Computed values

| Formula | Symmetry | Case | Method | Remark | Result |
|---|---|---|---|---|---|
| AuCu2NiZn4 | R-3m, no. 166 | neutral Au vacancy (V_Au), 32-atom cell, from the pure elements | DFT (LDA) | doubtful: it includes the strain energy of another functional's geometry | ΔEf 1.2 eV |
| Hf3Pd4 | R-3, no. 148 | neutral interstitial O (O_i), 28-atom cell | DFT-r2SCAN | - | average DOS within approximately ±0.4 eV of the Fermi level 0.558 states/eV per atom |
| Ni3Pt2(1 1 0) slab | I4/mmm, no. 139 | 7.6 Å film | HSEsol | doubtful: it includes the strain energy of another functional's geometry | surface energy γ 2.0 J/m² |
| Pd3Al | I4/mcm | (101) surface, 6.7 Å film | HISS | - | E_vac − EF 4.8 eV |